Simulation summary

compound	space group	case	experiment	method	remark	result
In3Ga2AlAs6	P-4m2	Ge_{As} (site 2 of 3), 1 of 12 replaced	-	r2SCAN	-	calculated widest gap near the Fermi level 0.393 eV; calculated gap between filled and empty levels 0.000 eV
AlBN2	P3m1	Mg substituting for Al (site 1 of 2), under -2% of biaxial strain in the (0001) plane (on the ordered crystal's own axes), 1 in 8	-	HSE06	-	calculated widest gap near the Fermi level 4.152 eV; calculated gap between filled and empty levels 0.000 eV; net spin moment of the cell 0.998 μB; largest spin moment on one atom 0.239 μB
GaAl3As3Bi	R3m	Va_{Ga}^0, simulation box of 32 atoms	-	HSE06	doubtful: the moment doesn't fit the electron count, so bands are partly filled on this k-mesh	calculated widest gap near the Fermi level 0.390 eV; calculated gap between filled and empty levels 0.000 eV; net spin moment of the cell 2 μB; largest spin moment on one atom 0.242 μB
GaAs	P3m1	neutral O interstitial, 36-atom cell	undoped GaAs (zincblende, F-43m): band gap 1.42 eV (298 K)	PBE0@PBE	-	calculated widest gap near the Fermi level 2.094 eV; calculated gap between filled and empty levels 2.094 eV